r²SCAN ΔSCF on r²SCAN+rVV10 geometries predicts that an N atom (in Cl3H5HfN3Ti; bonded to 2 H, Ti and Hf) of the adsorbed product of the step Hf-N-H* + TiCl4 → Hf-N-TiCl3* + HCl (earlier: HfCl4 binds at N-H and loses Cl as HCl, then NH3 replaces the grafted group's Cl with NH2, releasing HCl (three times)) on β-Si3N4(0001) with 6.0 NH2 and 6.0 NH per nm² (coverage 0.67 per nm²) (remark: not checked against measurements; the product may have lower forms) has a shift in N 1s core ionisation energy relative to nitrogen attached to 3 H in NH3 gas of -3.98 eV, a N 1s BE shift, initial-state part (reference: N bonded to 3 H in gas-phase NH3) of -1.09 eV and a screening term in ΔE_B(N 1s) relative to N bound to 3 H in NH3(g) of -2.89 eV.
LDA predicts that an antiparallel bilayer of Bi2Te3 sliding from AbCaB CbAcB to AbCaB AcBaC stacking (sites lettered from the bottom, anions in capitals) (remark: not checked against measurements; the LDA lacks long-range dispersion) has a binding energy per area between adjacent layers of 17.48 meV Å⁻².
r2SCAN predicts that C on O's site next to Sn on Hf's site in monoclinic HfO2 (P21/c) (on the O site with 3 Hf neighbours at a mean 2.08 Å, net spin 1 μB at charge +3 and 0 μB at charge +2) (remark: it has rearranged away from the named sites; one charge is never the lowest (negative U); the host also self-traps holes; such barriers missed their lab check, and real ones can be far lower) has a hole capture barrier E_b (classical, CCD, initial charge state q = +2) of 0.04 eV and a Marcus barrier for hole capture in charge state +2 of 0.01 eV.
rev-vdW-DF2 gives CH3CH2I* → CH2CH2I* + H* on EtCp-precovered Rh(111) (1.9 EtCp/nm²) (1.57 nm² cell) (remark: this method missed its lab check on clean surfaces' barriers; the barrier may be too high, as the path starts above the reactants' lowest state; only an estimate, as no saddle converged; a reactant or product has no intact minimum; the clean surface's cell may differ in width; further bonds break past the saddle) a coverage-induced shift of the transition-state energy from its clean-surface value, both relative to the gas phase of 1.01 eV.
r²SCAN+rVV10 predicts that Bi on Cd's site in wurtzite CdS (P63mc) has a net atomic charge of Bi from Bader analysis, defect charge state +1 of 1.34 e.
r²SCAN+rVV10 gives the reaction Ti* + 4 F* + 2 Ga(NMe2)3(g) → Ti vacancy + TiF2(NMe2)2(g) + 2 GaF(NMe2)2(g) at a top Ti atom (originally bonded to 4 O and 2 F) on anatase TiO2(101) fluorinated to 10.3 F per nm² (1.16 nm² cell) (remark: this method missed its lab check on which materials etch) an energy of the overall reaction per atom removed of 3.91 eV.
PBEsol predicts that anatase TiO2 with 3 B for Ti and 1 interstitial B in 16 formula units (lowest arrangement found, stress-free, space group P1, the ideal anatase cell's axes a ≤ b) (remark: not checked against measurements) has an a of 3.801 Å, a unit cell parameter b of 3.820 Å, a c lattice parameter of 9.327 Å, a unit-cell volume per formula unit (V/Z) of 33.84 Å³ and a maximum lattice angle deviation from 90° of 1.6 deg.
r2SCAN predicts that a free-standing (112) nanofilm (thickness 1.13 nm) of tetragonal NbAs (I4_1md, tetragonal) (10 atomic layers, unlike faces with the top one Nb-terminated, with 3.2 H atoms/nm² adsorbed in an ordered layer on the top face) (remark: magnetic here, unlike the bulk, perhaps spuriously) has a vertical distance of hydrogen above the slab's uppermost atom of 0.95 Å and a shortest H–Nb adsorbate–substrate distance of 1.94 Å.